Li2NbAsO6 (space group R3)
functional: WC
remark: doubtful
hole conductivity effective mass (directional harmonic mean): 3.086 m₀

ordered Al0.25Ga0.75N (space group P3m1), -0.75% uniaxial strain along [11-20]
functional: PBEsol
hole conductivity effective mass (directional harmonic mean): 0.520 m₀
E(ε) − E(0): 0.576 meV atom⁻¹
uniaxial stress (tension positive): -2.239 GPa

ZrPI (space group P3m1)
functional: vdW-DF2
remark: doubtful
hole conductivity effective mass (directional harmonic mean): 1.238 m₀

ordered Cs0.5Rb0.5Cl0.5I0.5 (space group P4mm), -2.4% biaxial strain in the (001) plane
functional: r²SCAN
remark: doubtful
hole conductivity effective mass (directional harmonic mean): 1.217 m₀

orthorhombic lead(II) chloride, +4.5% biaxial strain in the (001) plane, other dimensions held
functional: r²SCAN
remark: doubtful
hole conductivity effective mass (directional harmonic mean): 3.181 m₀

AuGaCl4 (space group C2/m)
functional: PBE+D3(BJ)
remark: doubtful
hole conductivity effective mass (directional harmonic mean): 3.217 m₀

yttrium tantalate (space group P2_1/c)
functional: PBEsol
remark: doubtful
hole conductivity effective mass (directional harmonic mean): 2.148 m₀

Sc2YAl2N5 (space group R-3m)
functional: PBE
hole conductivity effective mass (directional harmonic mean): 0.442 m₀

GeTi3O8 (space group P312)
functional: r²SCAN
remark: doubtful: the cells may differ in a second way, such as a distortion that only some of them made, so their differences needn't come from the stated change
hole conductivity effective mass (directional harmonic mean): 2.452 m₀

Na2BeSiO4 (space group Pc)
functional: PBE+D3(BJ)
hole conductivity effective mass (directional harmonic mean): 3.323 m₀

carbon (space group Ia-3), -2.4% biaxial strain in the (110) plane
functional: rSCAN
hole conductivity effective mass (directional harmonic mean): 0.459 m₀
experimental value: C (diamond, Fd-3m): hole mass 1.1 m_e (single crystal, 1e+16 carriers per cm³, 300 K, type IIb, p-type, optical)

ordered In0.5Al0.5P (space group P-4m2), -2% uniaxial strain along [001]
functional: PBEsol
hole conductivity effective mass (directional harmonic mean): 0.251 m₀
E(ε) − E(0): 1.835 meV atom⁻¹
uniaxial stress (tension positive): -1.252 GPa